Computed values

r²SCAN gives Sc8C3O4N in R-3m an unscreened free-carrier plasma energy ħω_p of 3.54 eV, a minimum unscreened ħω_p over polarizations of 3.39 eV, a lowest plasmon energy of 1.16 eV, a width of the transparent region above the plasmon frequency of 0.24 eV, a solar absorptance α_s (opaque) of 66 % and a visible light transmittance of a 10 nm film of 55 %.
r²SCAN predicts that orthorhombic Si1 Zn1 Zr2 in Amm2, orthorhombic has an elastic stiffness C11 of 233 GPa, an elastic stiffness C12 of 108 GPa, an elastic stiffness C13 of 56.9 GPa, an elastic stiffness C22 of 181 GPa, an elastic stiffness C23 of 84.6 GPa and an elastic stiffness C33 of 278 GPa.
HSE gives tetragonal Ba1 Cd1 Cl4 in P4/nbm, tetragonal a computed smallest valence-to-conduction band separation at the same k-point of 5.45 eV and a computed fundamental gap including spin–orbit effects of 5.42 eV.
r²SCAN predicts that orthorhombic Cu1 Gd2 O4 in Cmce, orthorhombic has a shear modulus G of 45.8 GPa, a Young's modulus of 123 GPa, a Poisson ratio (ν) of 0.35, a crystallographic density D_x of 8.14 g cm⁻³, a modulus of hydrostatic compression of 129 GPa and an elastic anisotropy (universal index) of 7.3.
r²SCAN+rVV10 gives monoclinic Ag1 Cl6 Na1 Zn2 in C2/c, monoclinic a volume of 23.6 Å³/atom.
r²SCAN predicts that Mg2AgZn3 in R-3m has a ρλ along the worst axis of 13.7 ×10⁻¹⁶ Ω m².
r²SCAN predicts that tetragonal Ge4 Ni1 Ru1 in I4/mcm, tetragonal has an EFG tensor eigenvalue V_zz for Ni of -3.36 ×10²¹ V/m², a quadrupole asymmetry parameter for nickel of 0.00, an abs(C_Q) for Ni of 13.2 MHz, a highest-frequency Ni NQR line of 6.59 MHz, an EFG tensor eigenvalue V_zz for Ru of 0.99 ×10²¹ V/m² and a quadrupole asymmetry parameter for ruthenium of 0.00.
r²SCAN gives Zr6GaP2 in P-62m a CIE 1976 lightness of 80, an a* of -2, a color parameter b* of 17 and a CIELAB chroma C* of 17.
r²SCAN+U gives monoclinic Br6 Cs1 Pu1 Rb1 in Cc, monoclinic a net magnetization of 0.14 T.
r²SCAN predicts that hexagonal Au1 Si1 Th1 in P-6m2, hexagonal has a density of states at the Fermi level with spin-orbit coupling of 0.74 per eV per atom.
r²SCAN gives rhombohedral F6 Rh1 Sr1 in R-3, rhombohedral a shortest Rh–F distance of 1.92 angstrom and a shortest Sr–F distance of 2.68 angstrom.
r²SCAN gives Ag5AuGa2 in Immm a volume of 17.0 Å³/atom.
r²SCAN+rVV10 gives triclinic C12H15O2S4Sb in P-1, triclinic a computed E_g of 3.03 eV.
r²SCAN gives tetragonal Co2 Mg2 P1 in P4/mbm, tetragonal a ρλ along the worst axis of 48.6 ×10⁻¹⁶ Ω m².
r²SCAN predicts that tetragonal In3 Ir1 Sc4 in P4/mmm, tetragonal has a volume of 20.9 Å³/atom.
r²SCAN+rVV10 gives BiSCl in Pnma a mean Bader basin volume V_Bader of Bi of 22.1 Å^3, a mean Bader basin volume V_Bader of S of 28.0 Å^3 and a mean Bader basin volume V_Bader of Cl of 30.0 Å^3.
r²SCAN predicts that tetragonal Co1 La1 O1 P1 in P4/nmm, tetragonal has a logarithmic derivative of the magnetic moment with respect to volume of 0.66 and a modulus of hydrostatic compression of 107 GPa.
r²SCAN+rVV10 predicts that SrS2O6 in R3 has a S 3p orbital occupancy per atom of 1.7, a S 3p-band center vs. VBM (occupied states) of -6.48 eV, an O 2p orbital occupancy per atom of 4.9 and an O 2p-band center vs. VBM (occupied states) of -2.86 eV.
r²SCAN+U+rVV10 predicts that monoclinic C4H6Mn2O6 in P21/c, monoclinic has a Néel transition temperature of 34 K, a T_ord (mean field) of 81 K, a Curie–Weiss θ of -74 K, a total magnon bandwidth W_mag of 8.8 meV and a spin-wave velocity along the fastest direction of 3.3 km/s.
HSE gives orthorhombic Ca1 Eu4 F10 in Immm, orthorhombic a computed smallest valence-to-conduction band separation at the same k-point of 2.54 eV.
r²SCAN predicts that Zr2ZnAs in P21/m has an average net Bader charge per Zr atom of 1.34 e, an average net Bader charge per Zn atom of -1.04 e and an average net Bader charge per As atom of -1.63 e.
r²SCAN gives tetragonal Ba1 Cu1 Mg1 in I4/mmm, tetragonal an interband ε_2 at 3 eV of 5.0 and an interband ε_2 at 5 eV of 2.5.
r²SCAN+U predicts that trigonal Ni1 O8 P2 Th1 in P-3m1, trigonal has an abs(m_spin) on Ni (SOC) of 1.75 Bohr magnetons.
r²SCAN predicts that orthorhombic Ag1 N1 Zr3 in Cmcm, orthorhombic has an average net Bader charge per Zr atom of 1.27 e, an average net Bader charge per Ag atom of -1.79 e and an average net Bader charge per N atom of -2.01 e.